reaction MoCp2Cl2(g) + SiH4(g) → Mo(s) + 2 CpH(g) + SiCl2(g) + H2(g)
functional: rev-vdW-DF2
remark: this method missed its lab check, putting depositions too far uphill
reaction energy (electronic): 1.00 eV
Gibbs reaction energy at 200 °C, all gases at 1 bar each: -0.65 eV
Gibbs reaction energy at 300 °C, all gases at 1 bar each: -0.99 eV
Gibbs reaction energy at 400 °C, all gases at 1 bar each: -1.32 eV

indium zinc oxide (amorphous, 1 In per 1 Zn), 90 O atoms, undefected host, quenched structure no. 6
functional: HSE06 on r2SCAN geometries
remark: such values missed their lab check; a learned potential made the glass
overall mean magnitude of the ¹⁷O NMR quadrupolar coupling C_Q: 2.79 MHz
site-averaged magnitude of the ¹⁷O NMR quadrupolar coupling C_Q (15 sites with 3 metal atoms in the first coordination shell): 4.34 MHz
site-averaged magnitude of the ¹⁷O NMR quadrupolar coupling C_Q (72 sites with 4 metal atoms in the first coordination shell): 2.54 MHz
site-averaged magnitude of the ¹⁷O NMR quadrupolar coupling C_Q (3 sites with 5 metal atoms in the first coordination shell): 1.01 MHz

RuSi [Pm-3m], Au migration by the vacancy mechanism, on Ru's site, paired with a vacancy of Ru
functional: r2SCAN
remark: not checked against measurements; may not be converged with the cell's size
binding energy of the solute–vacancy pair (positive values mean binding): 0.61 eV

cubic AlRh [Pm-3m, #221], vacancy-mediated migration of Nb, replacing rhodium, with a rhodium-site vacancy as its partner
functional: r2SCAN
q_Bader(Nb) at the transition state: -0.74 e
local magnetic moment on Nb in the transition state: 0.79 μ_B
relaxation volume ΔV_rel at the transition state: 9.6 Å^3
nearest niobium-aluminum distance at the transition state: 2.62 angstrom
nearest niobium-rhodium distance at the transition state: 2.95 angstrom

AlAs, Cr substitutional on Al, global-minimum configuration found for each charge state
functional: HSE06
remark: not checked against measurements
relaxation volume ΔV_rel of the 0 charge state: 1.4 Å^3
biaxial strain coefficient of the defect formation energy ((001) plane, tensile positive), lowest value over all orientations, charge state 0: -42 meV/%
largest (most positive or least negative) strain derivative of the formation energy among defect orientations, (001) biaxial tension, q = 0: 11 meV/%
strain derivative of the defect formation energy for uniaxial stress along [110] (tensile strain positive), charge state 0, minimum over defect orientations: -53 meV/%
strain derivative of the defect formation energy for uniaxial stress along [110] (tensile strain positive), charge state 0, maximum over defect orientations: 12 meV/%

the reaction Al(CH3)2Cl* → Al(CH3)2* + Cl* on Al-terminated Al3Ti(110) precovered with 8.6 CH3 per nm², 1.4 nm² cell
functional: r2SCAN+rVV10//rev-vdW-DF2
remark: the same calculation in rev-vdW-DF2 missed its lab check on clean surfaces' barriers; the layer has a lower arrangement that the search missed; the saddle has no imaginary mode on a rigid slab; the surface itself rearranges; the layer rearranges into a lower form than its reference; the layer is metastable; a reactant or product has no intact minimum
transition-state energy relative to the gas-phase reactant: 2.21 eV

step in which adsorbed cyclo[CH(SiI)CHCHCHCH] gives up I to the Mo/Si-terminated MoSi2(110) surface of tetragonal MoSi2, leaving cyclo[CH(Si)CHCHCHCH]*
functional: optB88-vdW//rev-vdW-DF2
remark: not checked against measurements
reaction energy at infinite separation of the adsorbed species: 0.17 eV

reaction Cu(hfac)(cod)* → Cu(CF3C(O)CC(CF3)O)(cod)* + H* on Al-terminated θ-CuAl2(001) precovered with 3.8 C2H5 per nm², 1.83 nm² cell, cod: 1,5-cyclooctadiene, hfac: hexafluoroacetylacetonate
functional: RPBE//rev-vdW-DF2
remark: the surface itself rearranges; the layer rearranges into a higher form than its reference, and a lower one may exist
transition-state energy relative to the gas-phase reactant: 3.86 eV

α-cristobalite SiO2(101) with 4.9 OCH3 per nm², surface C atom (bonded to 3 H, and to Cl of the adsorbate; 0.4 Å above the adsorbate-free surface's top heavy atom) beside reacted BCl3 (split into BCl2 (on O) and CH3Cl (with CH3 from the slab, with no bond to the surface)), coverage 0.61 per nm²
functional: PBEsol ΔSCF on r2SCAN+rVV10 geometries
remark: its lab check passed, but had no case like this; other products may be lower
BE(C 1s) relative to E_vac of the surface prior to adsorption (single-line experimental calibration): 290.68 eV

WF6 adsorbed on fluorinated MgO(111), with 13.1 bridging F per nm², coverage 1.09 per nm², intact
functional: r2SCAN+rVV10
substrate deformation energy E_def,sub: 0.00 eV
E_def(adsorbate): 0.00 eV
E_int between the deformed adsorbate and surface: -0.29 eV
change in nonlocal dispersion energy on adsorption: -0.20 eV

H elimination from adsorbed HCHO to adsorbed HCO on Si-terminated ZrSi2(021) (lattice axes c < a < b)
functional: r2SCAN+rVV10//rev-vdW-DF2
remark: not checked against measurements
reaction energy at infinite separation of the adsorbed species: 0.13 eV

PdSi [Pnma], free-standing 1.84 nm thick (001) film, 24 atomic layers, both faces Si-terminated and cut 0.73 Å above the next Pd layer
functional: PBEsol on rescaled r2SCAN geometries
density of states at the Fermi level: 0.323 states/(eV atom)